Task: estimate the PBEsol on r2SCAN geometries result for nickel interstitial in amorphous Y2O3 (charge 0, mean over cells' lowest sites) (remark: not checked against measurements; a learned potential made the glass; the glass settled further in some cells).
Answer: solution energy relative to bulk Ni 1.22 eV and incorporation energy relative to an isolated Ni atom -4.24 eV

Task: estimate the RPBE on r2SCAN geometries result for a Be_i center in Pd2Si in P-62m (remark: not checked against measurements).
Answer: solution energy of Be relative to bulk Be -0.16 eV

Task: estimate the RPBE on r2SCAN geometries result for a Hf_Ti center in TiB2 in P6/mmm (remark: not checked against measurements; may not be converged with the cell's size).
Answer: Hf impurity formation energy, referenced to bulk Hf and bulk Ti 0.50 eV

Q: What does r2SCAN+rVV10 on r2SCAN geometries give for an interstitial Ru atom in amorphous hydrogenated silicon carbonitride, a-SiCN:H, containing 21 at.% H (charge 0, mean over cells' lowest sites) (remark: not checked against measurements; the glass is a bond-switching model; charge or spin leaves the guest in some cells; an electronic state is unsure; the guest binds to a flaw of the glass in some cells; the glass settled further in some cells)?
A: The solution energy relative to bulk Ru is 0.10 eV.